{"formula": "VPt2SSe5", "sg": "P3m1", "case": "NM calculation", "xc": "mBEEF", "computed energy gap [eV]": 0.00}
{"formula": "B3N2P", "sg": "Fmm2", "case": "at 2 GPa", "xc": "rev-vdW-DF2", "average volume per atom [Å³ per atom]": 10.8}
{"formula": "zinc-blende ZnPo", "xc": "LDA", "K0 [GPa]": 46}
{"formula": "BaSiO3", "sg": "Pm-3m", "case": "on the lattice of SrSiO3", "xc": "PBEsol", "conduction-band effective mass [m_0]": 0.32}